Simulation summary

clean (111) surface of platinum, surface Pt atom (bonded to H and 9 Pt; level with the adsorbate-free surface's top heavy atom; one of 3 alike) beside the adsorbed product of the step Pt(MeCp)Me3 → C9H15Pt* + H* (Pt(MeCp)Me3 dissociates at a C-H bond of the ring's methyl), surface concentration Γ = 0.94 nm⁻² | r²SCAN ΔSCF on r²SCAN+rVV10 geometries (remark: its lab check passed, but had no case like this; the program warned about the relaxation's electronic state; the product may have lower forms) | Pt 4f7/2 BE (vs. EF, one-point calibration to experiment): 70.90 eV | ΔEB(Pt 4f7/2) relative to the substrate line: -0.16 eV | initial-state Pt 4f7/2 chemical shift referenced to the substrate signal: -0.38 eV | relaxation contribution to the Pt 4f7/2 chemical shift with respect to the substrate peak: 0.22 eV
F-terminated amorphous Al2O3 (7.2 F nm⁻²), Pt atom (bonded to 8 C) of intact adsorbed Pt(MeCp)Me3, surface concentration Γ = 0.90 nm⁻² | HSE06 ΔSCF on r²SCAN+rVV10 geometries (remark: its lab check passed, but had no case like this; one small patch, and a learned potential made the glass; the surface is metastable, as it has a lower form; its calibration, in a metal, may not carry over; less sure for a transition metal in a compound) | Pt 4f7/2 core-level binding energy (CLBE, from the surface's pre-adsorption vacuum level, aligned to one measured peak): 79.82 eV